Calculated properties

Formula & Space group & Case & Method & Result \\
\hline
tetragonal BaFGaMg$_{2}$O$_{4}$ & I4/mcm, No. 140 & - & HLE17 & calculated E$_{g}$^dir 4.260 eV \\
moganite (O$_{2}$Si) & - & +3% uniaxial strain along [100], other dimensions held & non-SCC DFTB (tight binding) & energy relative to the unstrained structure 2.289 meV per atom; uniaxial stress (+ tensile, − compressive) 2.065 GPa \\
tetragonal CrNa$_{3}$O$_{4}$ & I-42m, No. 121 & - & TASK & net magnetic moment μ 0.12 Bohr magnetons per atom \\
TiSi3NbC5 & P3m1 & +1% uniaxial strain along [0001] & r²SCAN & density of electronic states g(E) within roughly 0.2 eV on either side of the Fermi level 0.288 states/eV per atom; energy relative to the unstrained structure 1.175 meV per atom; uniaxial stress (+ tensile, − compressive) 3.497 GPa \\